{"compound": "HfZrSe₂Te₂", "space_group": "P-3m1, trigonal", "method": "rev-vdW-DF2", "cell volume per atom [Å³/atom]": 27.6}
{"compound": "LiBiO₂", "space_group": "P2₁/m, monoclinic", "method": "LDA", "formation energy from the elements [eV atom⁻¹]": -1.73}
{"compound": "Ni₃AgCu₂", "space_group": "P3m1, trigonal", "method": "PBEsol+SOC", "density of electronic states g(E) within roughly 0.2 eV on either side of the Fermi level [states/eV per atom]": 1.054, "maximum atom-resolved spin moment [μ_B]": 0.528, "largest single-atom μ_orb (magnitude) [μ_B]": 0.048}
{"compound": "Rb2AgYF6", "space_group": "Fm-3m", "method": "SevenNet-0 (machine-learned potential)", "cell volume per atom [Å³/atom]": 20.0}
{"compound": "SrP₂PtO₆", "space_group": "R-3m, rhombohedral", "method": "r²SCAN", "remark": "doubtful: two programs disagree under PBEsol", "median energy of optical transitions [eV]": 6.806}
{"compound": "C3H5Br5NNb", "space_group": "Pna21", "method": "r2SCAN+D3(BJ)", "cell volume per atom [Å³/atom]": 19.5}
{"compound": "C6H4ClNO", "space_group": "P21", "system": "at 0.5 GPa", "method": "HSE06+D3(BJ)", "average electron effective mass [mₑ]": 5.97}
{"compound": "WMo₂TiSe₈", "space_group": "P3m1, trigonal", "system": "uniaxially strained by +1.2% along [11-20]", "method": "HSE06+D3(BJ)", "cell volume per atom [Å³/atom]": 19.4}